Simulation summary

| crystal | symmetry | method | remark | result |
|---|---|---|---|---|
| monoclinic Cs4BiSbO5 | #8 | SCAN+rVV10 | doubtful | directionally averaged hole effective mass (harmonic mean) 2.988 m_e |
| CsRbLi2Cd2Te4 | C222 | GGA-PBEsol | - | directionally averaged hole effective mass (harmonic mean) 0.395 m_e; polycrystalline shear modulus in the Voigt-Reuss-Hill approximation 11.66 GPa; VRH Young's modulus 29.40 GPa; highest zone-center phonon frequency of the computed cell 296.9 cm⁻¹; ΔE_mix vs. I-4m2 CsLiCdTe2 and I-4m2 RbLiCdTe2 1.115 meV atom⁻¹; VRH Poisson's ratio 0.260 |